Simulation summary

formula & symmetry & functional & net moment [μB/atom] \\
\hline
Zn(OH)Cl & P2$_{1}$ & r²SCAN & 0.00 \\